DFT results

| Formula | Case | Theory | Remark | Result |
|---|---|---|---|---|
| gas-phase dissociative electron attachment e⁻ + nOctSH → CH2CH2CH2CH2CH2CH2SH⁻ (rearranged) + C2H5 | parent molecule: 1-octanethiol | PBE0-D3(BJ)//ωB97X-D3(BJ) | not checked against measurements | thermochemical threshold at 0 K 1.17 eV |
| bare amorphous InGaZnO4 | surface Ga atom (bonded to 4 O, and to C of the adsorbate; 1.6 Å below the adsorbate-free surface's top heavy atom) beside intact adsorbed (3-dimethylaminopropyl)dimethylindium, coverage 0.86 per nm² | HSE06 ΔSCF on r²SCAN+rVV10 geometries | its lab check passed, but had no case like this; one small patch, and a learned potential made the glass; partly dissociated, with a bond stretched by over 18%; at best metastable, as a reacted form is lower | gallium 2p3/2 core-electron binding energy shift (ΔCEBE) from the same level in the substrate -0.52 eV |
| CF(ads) on clean W(110) | coverage 0.88 per nm², intact | r²SCAN+rVV10 | - | minimum C-W distance between adsorbate C and surface W 2.09 Å; largest Δd(C-F) on adsorption 0.085 Å |
| wurtzite gallium mononitride | Na incorporated on the Ga sublattice, net spin 2 μB at charge 0 and 1 μB at charge -1 | r²SCAN | this method missed its lab check | trap level E_t − E_v (0/-) 0.47 eV; trap depth E_c − E_t (0/-) 1.89 eV |
| silicon dangling bond back-bonded to three carbon atoms near the interface of Al2O3 with the (0001) face of 4H-SiC | 0.9 Å into the 4H-SiC from interface 1, the Si face, (0001), of 4H-SiC against Al2O3, Fermi level at the VBM of 4H-SiC, against H2 molecules | r²SCAN | one site in one model; not checked against measurements | defect formation energy with the hydrogen-passivated site as the starting structure, charge +1 0.47 eV; defect formation energy with the hydrogen-passivated site as the starting structure, charge 0 1.59 eV; defect formation energy with the hydrogen-passivated site as the starting structure, charge -1 3.73 eV |
| gaseous AsCl2(NEt2) | name: dichloro(diethylamino)arsine | ωB97M-V//ωB97X-D3(BJ) | - | As 4p contribution to the orbital occupied by the extra electron at the optimized anion geometry 69 %; N 2p contribution to the orbital occupied by the extra electron at the optimized anion geometry 14 %; Cl 3p contribution to the orbital occupied by the extra electron at the optimized anion geometry 12 %; rms radius of the added electron's orbital at the anion equilibrium geometry 1.9 Å |
| a free-standing (011) film of 8 cation layers cut from monoclinic (P21/c) HfO2 | with 3 HF taken up on each face per 37 Å² cell | r²SCAN+rVV10 | not checked against measurements | average cation–F bond length for surface F coordinated to 1 cation 1.97 Å; average partial charge (Bader) on surface F attached to 1 cation -0.73 e; average metal–fluorine bond distance for surface F bonded to 2 cations 2.12 Å; average net atomic charge (Bader) of surface fluorine with 2 cation neighbors -0.76 e; average metal–oxygen bond distance for surface O bonded to 3 cations 2.08 Å; average net atomic charge (Bader) of surface oxygen with 3 cation neighbors -1.30 e |
| N on O's site in a stack of amorphous HfO2 between Ru(0001) electrodes | 9.3 Å from the electrode's outer plane at interface 1, in the amorphous HfO2, at a site bonded to 3 Hf, 10.5×10¹³ per cm² | LAK | one site in one model; includes a wider rearrangement of the stack; far spins add noise; not checked against measurements | formation energy with the electron reservoir at the electrode Fermi level and N2 and O2 molecules as the atomic reservoirs 4.33 eV |
| the gas-phase dissociative ionization e⁻ + NbFCl → NbF⁺ + Cl + 2 e⁻ | - | PBE0-D3(BJ)//ωB97X-D3(BJ) | not checked against measurements | thermochemical threshold at 0 K 12.43 eV |
| gaseous HBr | 10 Pa in 100 Pa of N2 | unimolecular rate theory on CCSD(T)//PBE0-D3(BJ) | the same calculation in ωB97M-V missed its lab check on main-group rates | decadic logarithm of the maximum total rate coefficient for single-step unimolecular decomposition in s⁻¹ at 100 °C -43.1; decadic logarithm of the maximum total rate coefficient for single-step unimolecular decomposition in s⁻¹ at 200 °C -32.6; decadic logarithm of the maximum total rate coefficient for single-step unimolecular decomposition in s⁻¹ at 300 °C -25.8; decadic logarithm of the maximum total rate coefficient for single-step unimolecular decomposition in s⁻¹ at 400 °C -20.9 |
| a free-standing (010) film of 6 cation layers cut from monoclinic (P21/c) Hf0.5Zr0.5O2 | Hf and Zr in alternate planes, with 1 HF taken up on each face per 27 Å² cell | r²SCAN+rVV10 | not checked against measurements | average metal–fluorine bond distance for surface F bonded to 2 cations 2.11 Å; average net atomic charge (Bader) of surface fluorine with 2 cation neighbors -0.75 e; average metal–oxygen bond distance for surface O bonded to 2 cations 2.01 Å; average net atomic charge (Bader) of surface oxygen with 2 cation neighbors -1.23 e; average metal–oxygen bond distance for surface O bonded to 3 cations 2.14 Å; average net atomic charge (Bader) of surface oxygen with 3 cation neighbors -1.31 e |
| adsorbed Cl2 on clean anatase-TiO2(101) | coverage 0.86 per nm², intact | HSE06-D3//r²SCAN+rVV10 | not checked against measurements | E_ads (negative for stable adsorption) -0.46 eV |